When the surface reaction ScBr3* + AlH2* ⟶ AlH2Br* + ScBr2* on the Al/Sc-terminated Al3Sc(111) slab is calculated with rev-vdW-DF2, the Sc-Br distance in the transition state (breaking bond) is 5.50 Å, the Br-Al distance in the transition state (forming bond) is 2.30 Å, the magnitude of the transition state's imaginary frequency (rigid slab) is 23 cm-1 and the zero-point correction to the forward barrier is -0.04 eV.